Simulation summary

According to r2SCAN, the (001) NiAuSn<sub>4</sub> surface in P2<sub>1</sub>/c (t<sub>film</sub> = 6.6 Å) has a mean distance to the nearest neighbour of 2.610 Å, a distance between the film's outermost nuclei of 4.253 Å and a shortest distance between two atoms of 2.544 Å.
At the PBEsol level, Sb substituting for Se (next to 1 Cu and 2 In) in CuIn4AlSe8 in P-42m (1 in 16) shows a substitution energy of 1.41 eV.
At the PBEsol+D3(BJ) level, Sn at the Ga position in GaAl<sub>5</sub> in P-6m2 (sublattice concentration 1/4) shows a density of states within about 0.4 eV of the Fermi level of 0.405 states/eV per atom.
According to LDA, the (0001) In<sub>2</sub>Te surface in P-3m1 (t<sub>film</sub> = 5.5 Å) has an ionization energy of 4.80 eV.